Computed values

At the DFT (LDA) level, alpha-WB (-2% biaxial strain parallel to (001)) (remark: doubtful) shows an energy relative to the unstrained cell of 16.77 meV/atom.

At the DFT (LDA) level, ordered W₀.₂₅Mo₀.₇₅Se₂ (P-6m2) (under +4.5% shear between [0001] and [11-20]) shows an energy relative to the unstrained cell of 2.791 meV/atom and a shear stress of 0.970 GPa.

At the rigid-ion Morse (force field) level, Al₂SiO₅ (Pnnm) (-2.25% biaxial strain parallel to (001)) shows an energy relative to the unstrained cell of 8.574 meV/atom and a mean in-plane stress, positive in tension of -5.890 GPa.

At the MACE-MPA-0 (machine-learned potential) level, FeNiCdZn (Pmm2) (+2.4% biaxial strain in the (001) plane, other dimensions held) shows an energy relative to the unstrained cell of 12.14 meV/atom and a mean in-plane stress, positive in tension of 5.201 GPa.

At the GFN1-xTB (tight binding) level, an isolated sheet of W₂MoS₃Se₃ (uniaxial strain of +1.2% in the sheet plane, transverse to the shortest primitive vector) shows an energy relative to the unstrained cell of 1.322 meV/atom and a uniaxial stress, positive in tension of 1.130 N/m.

According to PET-OMAD-S (machine-learned potential), Hf₂TiC₃ (P-3m1) (-1.5% biaxial strain parallel to (0001)) has an energy relative to the unstrained cell of 8.138 meV/atom and a mean in-plane stress, positive in tension of -7.734 GPa.

At the DFT (PBE) level, TaNbO₅ (Pm) (+1.2% biaxial strain parallel to (010)) shows an energy relative to the unstrained cell of 5.475 meV/atom and a mean in-plane stress, positive in tension of 5.197 GPa.

According to SevenNet-0 (machine-learned potential), Sc₅AlN₆ (C2/m) (+1% biaxial strain parallel to (001)) has an energy relative to the unstrained cell of 2.521 meV/atom and a mean in-plane stress, positive in tension of 3.559 GPa.

According to DFT (PBE), ordered Ga₀.₂₅Al₀.₇₅N (P3m1) (-0.5% biaxial strain parallel to (0001)) has an energy relative to the unstrained cell of 0.793 meV/atom and a mean in-plane stress, positive in tension of -2.208 GPa.

According to rigid-ion Morse (force field), NiO (R-3m) (+1% biaxial strain in the (0001) plane) has an energy relative to the unstrained cell of 2.126 meV/atom and a mean in-plane stress, positive in tension of 3.684 GPa.

At the DFT (PBE) level, ordered Ga₀.₅Al₁.₅S₃ (R3) (+0.8% biaxial strain parallel to (0001)) shows an energy relative to the unstrained cell of 1.338 meV/atom and a mean in-plane stress, positive in tension of 1.588 GPa.

According to DFT (PBE), wurtzite ZnS (+2% biaxial strain parallel to (0001)) has an energy relative to the unstrained cell of 6.345 meV/atom and a mean in-plane stress, positive in tension of 2.807 GPa.

At the GFN1-xTB (tight binding) level, an isolated sheet of B₂PN (biaxial strain ε_∥ = +1.5%) shows an energy relative to the unstrained cell of 12.33 meV/atom and a mean in-plane stress, positive in tension of 3.518 N/m.

At the DFT (PBE) level, TaTe₄ (P4/mcc) (-1.2% biaxial strain parallel to (001)) shows an energy relative to the unstrained cell of 2.667 meV/atom and a mean in-plane stress, positive in tension of -1.153 GPa.

According to DFT (PBEsol), CuPt-ordered Ga₀.₅Al₀.₅As (-4.5% [0001] uniaxial strain, lateral dimensions fixed) has an energy relative to the unstrained cell of 21.52 meV/atom and a uniaxial stress, positive in tension of -6.770 GPa.

According to DFT (PBEsol), Ge3Si (P3m1) (+1.2% uniaxial strain along [11-20]) has an energy relative to the unstrained cell of 1.136 meV/atom and a uniaxial stress, positive in tension of 1.516 GPa.